Compound; System; Theory; La–S distance [Å]
gaseous La(SH); name: (sulfanyl)lanthanum; ωB97X-D3(BJ); 2.616